First-principles data

Mg2Cd2S3Se (Pmm2) was studied in sX-LDA, where its theoretical energy gap equals 2.32 eV.

Mo2V5 (I4/mmm) (at 5 GPa) was studied in PBEsol (remark: without LO-TO splitting), where its top zone-centre optical mode equals 306 cm⁻¹.